First-principles data

According to rVV10, MgCd2S3 (Cmc21) has a calculated direct gap Eg,dir of 1.670 eV.